We ran HSE06@PBE on GaIn₅Se₆ [Cm, No. 8] and found that its theoretical lowest direct band-gap energy E_dir is 0.919 eV.

We ran DFT (r2SCAN) on a (112̄0) slab of ordered AlP₀.₅As₀.₅ [R3m, No. 160] (5.9 Å thick) and found that its theoretical lowest direct band-gap energy E_dir is 0.538 eV.

We ran DFT-PBEsol on the neutral V_{Zr} defect (next to 3 C and 3 N) in Zr₃CN₂ [P3̄m1, No. 164] (24-atom supercell) and found that its mean radial shift ⟨Δr⟩ of the defect's first neighbours (negative if inward) is 0.099 Å and its displacement d_max of the most displaced host atom is 0.128 Å.

We ran DFT-PBEsol on Nb₄Li₃NaO₁₂ [R3, No. 146] (remark: doubtful) and found that its hole effective mass (harmonic mean over directions) is 2.589 mₑ.

When the (110) surface of CoNi3B2 [Fmm2] (3.6 Å film) is calculated with DFT-PBE, the vacuum work function is 4.6 eV.

When a (110) slab of Ni (nickel) (18.4 Å thick) is calculated with DFT-PBEsol, the DOS near E_F (about ±0.2 eV) is 1.694 states/eV per atom, the spin polarization P close to the Fermi level is -81.11 % and the highest spin magnetic moment among all atomic sites is 0.788 Bohr magnetons.

We ran RPBE on the (110) surface of LaAu [Pm-3m] (21.0 Å film) and found that its vacuum work function is 2.6 eV.

When Zr2Rh [I4/mcm] is calculated with DFT (r2SCAN), the DOS near E_F (about ±0.4 eV) is 1.186 states/eV per atom.

We ran DFT-PBE on a neutral Y vacancy in Y3TlZnP4 [P-43m] (36-atom cell) and found that its highest spin magnetic moment among all atomic sites is 0.039 Bohr magnetons.

We ran r2SCAN+rVV10 on a (110) slab of rock-salt lead monotelluride (4.6 Å thick) and found that its electron affinity (EA) is 3.5 eV. When PbTe (cubic, Fm-3m) is measured, the electron affinity is 4.6 eV (298 K).

When the Zn_{Ga} defect in a sheet of Al₃Ga₂InTe₆ (on 1 of 6 sublattice sites) is calculated with DFT (r2SCAN), the theoretical width of the largest electronic gap close to E_F is 1.398 eV and the theoretical electronic gap between occupied and empty levels is 0.256 eV.

When a (100) slab of ordered Zr₀.₅Ti₀.₅O₂ [Pmma, No. 51] (3.9 Å thick) is calculated with DFT (r2SCAN), the specific surface energy is 0.8 J/m^2.

When the (110) surface of CsCl-type SiRu [Pm-3m] (4.1 Å film) is calculated with DFT-PBEsol, the vacuum work function is 4.9 eV.

When a (112̄0) slab of RuMo [P6̄m2, No. 187] (8.2 Å thick) is calculated with DFT (LDA), the vacuum work function is 4.5 eV.

We ran DFT-PBE on a (001) slab of Al (aluminium) (12.1 Å thick) and found that its vacuum work function is 4.2 eV. As measured, it has a work function of 4.41 eV (fcc, (001) face).

We ran optB88-vdW on the (001) surface of rock-salt MnO [Fm-3m] (4.3 Å film) (remark: not the ground state) and found that its vacuum work function is 2.9 eV.

When ordered Mg₀.₅Zn₀.₅Se [P6₃mc, No. 186] is calculated with GLLB-SC, the electron effective mass m* is 0.16 mₑ.

When a (001)-oriented film of CaO (burnt lime) (roughly 14 Å in thickness, outermost Ca sites occupied by Sr) is calculated with DFT-PBEsol, the theoretical bandgap is 2.0 eV.

When HgCd₄MgSe₃S₃ [Cm, No. 8] is calculated with LAK (remark: doubtful: it includes the strain energy of another functional's geometry), the energy relative to the composition-weighted average of MgCd₄HgSe₆ and MgCd₄HgS₆ in their Cm forms is 12.38 meV atom⁻¹.

We ran DFT-PBE on a (111) slab of fluorite-type Sn₂Pt [Fm3̄m, No. 225] (15.1 Å thick) and found that its specific surface energy is 0.5 J/m^2.

We ran PBE+D3(BJ) on a (100) slab of ordered Ga₀.₄Al₀.₆As [I4̄m2, No. 119] (6.1 Å thick) (remark: doubtful: it includes the strain energy of another functional's geometry) and found that its specific surface energy is 1.0 J/m^2.

We ran DFT-PBE on a (001) slab of Cu₅Ni [P2/m, No. 10] (12.5 Å thick) and found that its average nearest-neighbor distance ⟨d_NN⟩ is 2.525 Å, its slab thickness d between the centres of the outermost atoms is 10.38 Å and its min. internuclear distance is 2.511 Å.

When the Au_{Co} defect (12-fold site) in Co₃PtSi₄ [Amm2, No. 38] (on 1 of 12 sublattice sites) is calculated with DFT-PBEsol, the DOS near E_F (about ±0.4 eV) is 0.511 states/eV per atom, the spin polarization P close to the Fermi level is -4.76 %, the total spin moment per cell is 0.468 Bohr magnetons and the highest spin magnetic moment among all atomic sites is 0.185 Bohr magnetons.

We ran hybrid DFT (HSE06) on a freestanding sheet of ZnMgCd₂Cl₈ and found that its VBM depth below vacuum is 8.9 eV.

We ran DFT-PBEsol on Mo3Ir [P42/mmc] (under -1.2% of biaxial strain in the (001) plane) and found that its DOS near E_F (about ±0.4 eV) is 1.050 states/eV per atom.

When the (101) surface of MoNi [P4/mmm] (12.8 Å film) is calculated with DFT-PBEsol, the DOS near E_F (about ±0.2 eV) is 1.008 states/eV per atom.

When the Sb_{S} defect in Pt₃SSe₅ [P3m1, No. 156] (on 1 of 4 sublattice sites) is calculated with GFN1-xTB (tight binding), the DOS near E_F (about ±0.4 eV) is 0.333 states/eV per atom.

When the neutral V_{Ca} defect in MnCaSi [P4/nmm, No. 129] (24-atom supercell) is calculated with DFT-PBE, the mean radial shift ⟨Δr⟩ of the defect's first neighbours (negative if inward) is -0.012 Å and the displacement d_max of the most displaced host atom is 0.154 Å.

We ran SevenNet-0+D3(BJ) (machine-learned potential) on AlGaIn₂O₆ [R3̄, No. 148] and found that its C44 is 66.68 GPa, its Voigt-Reuss-Hill Poisson ratio ν_VRH is 0.281, its polycrystalline longitudinal sound velocity is 6.210 km s⁻¹, its transverse elastic wave velocity in the polycrystal is 3.429 km s⁻¹ and its elastic-constant Debye temperature T_D is 516.0 K.

We ran AM05 on the N_{O} defect (3-fold site) in monoclinic barium bismuth oxide [C2/m, No. 12] (8.33% N-doped) and found that its DOS near E_F (about ±0.4 eV) is 0.190 states/eV per atom.

We ran HSE03 on Bi₂Sb₂S₃Te₃ [Cm, No. 8] and found that its theoretical bandgap is 0.6 eV.

When a (112̄0) slab of CuPt-type In₀.₅Ga₀.₅P (8.1 Å thick) is calculated with PET-MAD-S 1.6 (machine-learned potential), the specific surface energy is 0.7 J/m^2.